Simulation summary

Calculations on the gas-phase reaction [ZrMe4]2 → 2 ZrMe4 with a collision-limit estimate on r2SCAN-D4//PBE0-D3(BJ) (remark: not checked against measurements; at the collision or kT/h limit) yield a log10 of an upper bound on the high-pressure rate constant in s⁻¹ (200 °C) of 13.0.
Calculations on bare NiSi(010), in the setting Pnma, whose b is the shortest axis (in the lower form that is left once adsorbed HI is removed) with r2SCAN+rVV10 (remark: the thin slab distorts) yield a work function of 4.69 eV.
Calculations on the third intermediate in the aqueous cleavage of the Si-N bond of Si(NH2)3-NH2 (a cluster model of silicon nitride) by HF with H3O⁺ (3 further explicit waters, etchant at 1 mol/L, its parts already together, associative path; at this point: adduct) with ωB97M-V/SMD//B3LYP-D4 yield a Si-N Wiberg bond order (bond to the leaving group) of 0.53, an intrinsic atomic orbital charge on the central Si of 1.76 e, an intrinsic atomic orbital charge on the leaving N of -0.80 e and a Si-O Wiberg bond order (new bond) of 0.80.
Calculations on the Σ13 (510)[001] symmetric tilt grain boundary in fluorite NiSi2 with RPBE (remark: not checked against measurements; a lower structure may exist) yield a grain boundary energy of 0.831 J/m².
Calculations on Mn at the Cu/TiN coincidence phase boundary with (111) planes facing each other and Ti-terminated TiN (solute on the most open Cu site, one per 0.66 nm², 4:3 cell match, 30° rotation, TiN strain -2.4% and -2.4%) with DFT-r2SCAN (remark: not checked against measurements; an idealized interface, with no sites tried inside the TiN) yield a segregation energy from a substitutional site in bulk Cu (negative if bound) of 0.02 eV.
With r2SCAN+rVV10, we obtain for an inhibitor layer of butanethiol (bound by BuSH + OH* → C4H9S* + H2O) on dimerized Si(100)-(2×1) slab bearing one OH per dimer along one side of the row and one H per dimer along the other (0.8 molecules per nm² in a 1.18 nm² surface cell) (remark: this layer may not form) a highest occupied level of the slab (relative to vacuum) of -4.84 eV and a lowest unoccupied level of the slab (relative to vacuum) of -3.26 eV.
Calculations on the aqueous equilibrium [Zn(C3H2O4)(H2O)4] ⇌ [Zn(C3H2O4)(OH)(H2O)3]⁻ + H⁺ (ligand, in any protonation state: malonate) with PBE0-D3(BJ)/SMD//B3LYP-D4 with no outer waters and a literature proton hydration energy (remark: the same calculation in ωB97M-V/SMD missed its lab check; the method's mean absolute error on like measurements is 4.1 log units) yield a pKa at 25 °C of 13.6.
With B2GP-PLYP-D3(BJ)//ωB97X-D3(BJ), we obtain for gaseous SiH3(OSiMe3) (name: (trimethylsiloxy)silane) (remark: not checked against measurements) a vertical ionization energy of 10.21 eV and an adiabatic ionization energy of 9.29 eV.
Calculations on an isolated [100] nanowire with a diameter of 1.35 nm, made of copper (Fm-3m, no. 225) (45 atoms per unit cell) with RPBE on rescaled r2SCAN geometries (remark: this method missed its lab check on elements' work functions) yield a work function of 4.17 eV.
Calculations on cleavage of bromine from surface-bound SiBrCl3, with SiCl3 and Br both staying adsorbed, on Mo5Si3(110) terminated by silicon with optB88-vdW//rev-vdW-DF2 (remark: the same calculation in rev-vdW-DF2 missed its lab check; DFT didn't follow the whole path) yield an activation barrier from the adsorbed reactant of 0.39 eV and an energy of the transition state relative to the gas-phase reactant of -0.16 eV.
Calculations on the gas-phase dissociative ionization e⁻ + SeF6 → SeF5⁺ + F + 2 e⁻ with PBE0-D3(BJ)//ωB97X-D3(BJ) (remark: not checked against measurements) yield a thermochemical threshold energy at 0 K of 14.37 eV.
Calculations on Fe on Ga's site in zinc-blende GaSb (F-43m) with DFT-HSE06 (remark: a further charge may be stable; this method missed its lab check) yield a highest stable charge of 0.00 e and a lowest stable charge of -1 e.
With HSE06-D3(BJ)//r2SCAN+rVV10, we obtain for the reaction I* + H* → HI(g) (recombinative desorption) at the two atoms of one dimer (Ge-I and Ge-H) on Si(001)-(2×1), bare except at the reaction site (2.36 nm² supercell) (remark: not checked against measurements) a reaction energy (to the separated products) of 2.38 eV, a reaction energy (to the adsorbed products, before desorption) of 1.70 eV and a desorption energy of the gaseous product of 0.68 eV.
Calculations on WF6 on amorphous SiO2 with 4.1 Si-CH3 groups/nm² (intact molecule, surface coverage 0.69 nm^-2) with r2SCAN+rVV10 (remark: not checked against measurements; one small patch, and a learned potential made the glass) yield an adsorption energy (negative if bound) of -0.48 eV.
Calculations on Y2AlGe3 (Pnma, no. 62) (r2SCAN-optimized geometry with lattice parameters b < a < c) with DFT-PBEsol yield a mean Fermi velocity of 4.24 ×10⁵ m/s.
With PW6B95-D3(BJ)//ωB97X-D3(BJ) (ωB97X-V for some structures), we obtain for the gas-phase silylation reaction MoOCl4 + SiH2Cl2 → MoO(SiHCl2)Cl3 + HCl (remark: not checked against measurements) an activation enthalpy at 298 K (from separated reactants, singlet path) of 121.8 kJ/mol.
With B2GP-PLYP-D3(BJ)//ωB97X-D3(BJ), we obtain for the gas-phase dissociative electron attachment e⁻ + Nb(NtBu)H → NbH⁻ + NtBu (remark: not checked against measurements; a ground state's spin is unsure; spin-contaminated) a thermochemical threshold energy at 0 K of 5.13 eV.
Calculations on Ni3Sb (Pmmn) (r2SCAN structure, axes a < c < b) with r2SCAN+SOC yield a ballistic conductance per area (across the (001) plane) of 0.849 ×10¹⁵ S/m², a ballistic conductance per area (across the (100) plane) of 0.963 ×10¹⁵ S/m², a ballistic conductance per area (across the (010) plane) of 0.720 ×10¹⁵ S/m², a ballistic conductance per area (across the (110) plane) of 0.914 ×10¹⁵ S/m², a ballistic conductance per area (across the (101) plane) of 0.950 ×10¹⁵ S/m² and a ballistic conductance per area (across the (011) plane) of 0.786 ×10¹⁵ S/m².
Calculations on the dipolar dissociation (DD) channel e⁻ + SO2Cl → O⁻ + [SOCl]⁺ + e⁻ (gas phase) with PBE0-D3(BJ)//ωB97X-D3(BJ) (remark: not checked against measurements) yield a thermochemical threshold energy at 0 K of 11.91 eV.
Calculations on an O atom (bonded to 3 In and 1 Zn at 1.91 to 2.34 Å) in amorphous indium zinc oxide with an atomic In:Zn ratio of 2:1 (pristine structure from quench run 1) with LAK on r2SCAN geometries (remark: such values missed their lab check; a learned potential made the glass) yield a quadrupole coupling C_Q of ¹⁷O of 1.63 MHz.
Calculations on the aqueous cleavage of the Si-Si bond of SiH-Si at a corner of a ten-atom cage cut from silicon and capped with H, as on a (111) face (a cluster model of silicon) by HF (explicit solvation by 3 further H2O, 1 mol dm⁻³ etchant, by an associative mechanism) with B3LYP-D4/C-PCM (remark: this method missed its lab check) yield a Gibbs energy rise at 25 °C (between the two points that set ωB97M-V's barrier) of 148.3 kJ/mol.
Calculations on an O atom (bonded to 1 In, 1 Ga and 1 Zn; 2.93 Å from the defect) at an O vacancy (charge 0; the missing O was bonded to 1 Ga and 2 Zn; nearest metals Zn at 1.5 Å, Ga at 1.7 Å, Zn at 1.9 Å, Zn at 3.2 Å and Zn at 3.5 Å) in InGaZnO4 quenched into the amorphous state at 3 K ps⁻¹ with DFT-r2SCAN (remark: not checked against measurements; a learned potential made the glass; with the core hole its sign may differ) yield an initial-state O 1s binding-energy shift (relative to its element's mean in the defect-free film) of -0.32 eV and an initial-state O 1s binding-energy shift (relative to the same atom without the defect) of 0.13 eV.
With HSE06 on r2SCAN geometries, we obtain for a Zn atom (neighbours O at 1.93, 1.95, 2.01 and 2.19 Å; nearest metal Zn at 2.70 Å; 2.62 Å from the defect) at interstitial H (charge 0; as H on metal; nearest metals Zn at 1.8 Å, Zn at 2.0 Å, In at 2.4 Å, Zn at 2.6 Å and In at 3.0 Å) in amorphous mixed oxide of indium, gallium and zinc in the atomic proportions 1:1:4 (remark: a learned potential made the glass; the structure isn't a minimum in HSE06; the isotropic part lacks core polarization; this form is never the stable one in HSE06) an isotropic ⁶⁷Zn hyperfine coupling of -12.6 MHz, a principal ⁶⁷Zn hyperfine value (smallest in size) of -12.2 MHz, a principal ⁶⁷Zn hyperfine value (middle in size) of -12.7 MHz and a principal ⁶⁷Zn hyperfine value (largest in size) of -13.0 MHz.
With RPBE-D3//r2SCAN+rVV10, we obtain for AlMe3 adsorbed on fluorinated wurtzite ZnO(0001), with 5.6 bridging F per nm² (coverage 0.92 per nm², intact) (remark: not checked against measurements; the slab has an unscreened polarization field; counts from the monomer, though the vapour can be largely dimers; at best metastable, as a reacted form is lower in r2SCAN+rVV10; a bond of the surface opens) an adsorption energy (negative if bound) of -1.80 eV.